DFT results

When the reaction B2H6 → B2H5* + H* (opening one of the surface's Si-Si bonds) on H-passivated Si(110) with a single H bonded to every outermost Si atom (slab cell with a surface area of 1.25 nm²) is calculated with r2SCAN+rVV10, the newly formed B-Si bond length in the product is 2.01 Å and the newly formed H-Si bond length in the product is 1.49 Å.